First-principles data

Crystal	Symmetry	System	Method	Result
Ag2FeF6	C2/m	-	DFT-r2SCAN	magnetization M 0.44 μB/atom
La11V4O26	P-1	(11-2) surface, ending in 6 O over 2 O	DFT-r2SCAN	average surface stress (f<sub>xx</sub> + f<sub>yy</sub>)/2 (positive in tension) 1.1 N/m
Sr2InTaO6	C2/m	Pm on Sr's site	r²SCAN with HSE06 band edges	0–0 transition energy for hole capture starting from charge state 0 5.11 eV; reorganisation energy λ for hole capture by a centre of charge 0 0.99 eV; mean phonon energy E<sub>ph</sub> for capture of a hole by the 0 charge state 80 meV; Huang–Rhys factor S (lower bound, hole capture, q = 0) 12.3; classical activation energy for non-radiative capture of a hole by the defect with charge 0 4.32 eV; luminescence band maximum for radiative capture of a hole by the defect with charge 0 4.13 eV
Ca2 Fe1 Mo1 O6(001) slab	#14	outermost layer 2 O, subsurface FeMo, from the bulk band edges	r²SCAN+U	valence band maximum below the vacuum level 4.85 eV